Calculated properties

HSE06 run on Y3MoO6 (R-3) finished: Λ at κ_cum/κL = 0.5 (HSE06 phonon BTE, 300 K) = 108.4 nm, 4ph share of the total scattering rate of heat-carrying phonons at 300 K (HSE06 phonon BTE) = 2.0 %
HSE06 run on Mg2InN (P63/mmc) finished: Λ at κ_cum/κL = 0.5 (HSE06 phonon BTE, 300 K) = 11.9 nm, 4ph share of the total scattering rate of heat-carrying phonons at 300 K (HSE06 phonon BTE) = 11.1 %
HSE06 run on RbGd2CuS4 (Cmcm) finished: Λ at κ_cum/κL = 0.5 (HSE06 phonon BTE, 300 K) = 33.7 nm, 4ph share of the total scattering rate of heat-carrying phonons at 300 K (HSE06 phonon BTE) = 12.7 %
HSE06 run on Y3InTe2 (Immm) finished: Λ at κ_cum/κL = 0.5 (HSE06 phonon BTE, 300 K) = 30.3 nm, 4ph share of the total scattering rate of heat-carrying phonons at 300 K (HSE06 phonon BTE) = 9.8 %
HSE06 run on SrCuF4 (I4/mcm) finished: Λ at κ_cum/κL = 0.5 (HSE06 phonon BTE, 300 K) = 27.6 nm, 4ph share of the total scattering rate of heat-carrying phonons at 300 K (HSE06 phonon BTE) = 13.0 %
HSE06 run on RbCuMnS2 (I-4m2) finished: Λ at κ_cum/κL = 0.5 (HSE06 phonon BTE, 300 K) = 14.2 nm, 4ph share of the total scattering rate of heat-carrying phonons at 300 K (HSE06 phonon BTE) = 20.4 %
HSE06 run on Sr3IrO6 (P21/c) finished: Λ at κ_cum/κL = 0.5 (HSE06 phonon BTE, 300 K) = 16.8 nm, 4ph share of the total scattering rate of heat-carrying phonons at 300 K (HSE06 phonon BTE) = 15.0 %
HSE06 run on CuV2O6 (copper metavanadate) (P-1) finished: Λ at κ_cum/κL = 0.5 (HSE06 phonon BTE, 300 K) = 4.3 nm, 4ph share of the total scattering rate of heat-carrying phonons at 300 K (HSE06 phonon BTE) = 21.3 %
HSE06 run on Ba3CoTa2O9 (P-3m1) finished: Λ at κ_cum/κL = 0.5 (HSE06 phonon BTE, 300 K) = 17.0 nm, 4ph share of the total scattering rate of heat-carrying phonons at 300 K (HSE06 phonon BTE) = 7.0 %
HSE06 run on CaMn4O8 (P-1) finished: Λ at κ_cum/κL = 0.5 (HSE06 phonon BTE, 300 K) = 31.7 nm, 4ph share of the total scattering rate of heat-carrying phonons at 300 K (HSE06 phonon BTE) = 3.8 %, proportion of κ_lat remaining with grain-boundary scattering in 50 nm grains at 300 K (HSE06 hybrid functional) = 59.3 %
HSE06 run on Ca11Fe2N10 (Cm) finished: Λ at κ_cum/κL = 0.5 (HSE06 phonon BTE, 300 K) = 15.9 nm, 4ph share of the total scattering rate of heat-carrying phonons at 300 K (HSE06 phonon BTE) = 6.3 %
HSE06 run on GdScO3 (gadolinium scandate) (Pnma) finished: Λ at κ_cum/κL = 0.5 (HSE06 phonon BTE, 300 K) = 58.7 nm, 4ph share of the total scattering rate of heat-carrying phonons at 300 K (HSE06 phonon BTE) = 14.4 %
HSE06 run on Zn2NiSeO6 (C2/c) finished: Λ at κ_cum/κL = 0.5 (HSE06 phonon BTE, 300 K) = 138.3 nm, 4ph share of the total scattering rate of heat-carrying phonons at 300 K (HSE06 phonon BTE) = 4.7 %
HSE06 run on TlSc4N3 (P63/mmc) finished: Λ at κ_cum/κL = 0.5 (HSE06 phonon BTE, 300 K) = 40.8 nm, 4ph share of the total scattering rate of heat-carrying phonons at 300 K (HSE06 phonon BTE) = 5.0 %
HSE06 run on NiSO4 (nickel sulfate) (Cmcm) finished: Λ at κ_cum/κL = 0.5 (HSE06 phonon BTE, 300 K) = 20.3 nm, 4ph share of the total scattering rate of heat-carrying phonons at 300 K (HSE06 phonon BTE) = 9.0 %
HSE06 run on La2SiN3 (Cmce) finished: Λ at κ_cum/κL = 0.5 (HSE06 phonon BTE, 300 K) = 2.2 nm, 4ph share of the total scattering rate of heat-carrying phonons at 300 K (HSE06 phonon BTE) = 18.9 %